Computed values

## Ag2O6TeTi (space group R3, #146), p-type carriers
HSE06 + SOC results
absolute Seebeck coefficient S(T = 900 K) at doping level N = 1e+18 cm⁻³: 850 μV K⁻¹
absolute Seebeck coefficient S(T = 900 K) at doping level N = 1e+19 cm⁻³: 651 μV K⁻¹
absolute Seebeck coefficient S(T = 900 K) at doping level N = 1e+20 cm⁻³: 453 μV K⁻¹
absolute Seebeck coefficient S(T = 900 K) at doping level N = 1e+21 cm⁻³: 254 μV K⁻¹